- an O vacancy with 2 N in place of 2 O beside it near the interface of monoclinic HfO2(001) on amorphous SiO2, 0.2 Å into the monoclinic HfO2 from interface 1: HISS (remark: one site in one model; the defect moves or rebonds away from this site; involves a charge at which two N have bonded as N2 or its anion; includes a wider rearrangement of the stack; not checked against measurements) passivation reaction energy (negative if exothermic) exchanging atoms with N2 molecules and O2 molecules (Fermi level at mid-gap of monoclinic HfO2) 9.65 eV
- O vacancy with 2 N in place of 2 O beside it near the interface of amorphous HfO$_2$ on amorphous In$_3$GaZn$_2$O$_8$, within non-crystalline In$_3$GaZn$_2$O$_8$, 0.5 Å from interface no. 1: DFT (r2SCAN) (remark: one site in one model; a lower structure may be missing; involves a charge at which two N have bonded as N2 or its anion; the defect moves or rebonds away from this site; not checked against measurements) passivation energy relative to N$_2$ and O$_2$ molecular reservoirs (negative = exothermic), E$_F$ at midgap of amorphous In$_3$GaZn$_2$O$_8$ 4.33 eV
- vacant O site with 2 of the surrounding O atoms replaced by 2 N near the SiO$_2$/InGaZnO$_4$ interface (both amorphous, model 2), within non-crystalline InGaZnO$_4$, 3.2 Å from interface no. 1: hybrid DFT (HSE06) (remark: one site in one model; a nearby site is lower; a lower state of another sort isn't counted; a lower structure may be missing; involves a charge at which two N have bonded as N2 or its anion; the defect moves or rebonds away from this site; an unsure charge correction; not checked against measurements) passivation energy relative to N$_2$ and O$_2$ molecular reservoirs (negative = exothermic), E$_F$ at midgap of amorphous InGaZnO$_4$ -0.80 eV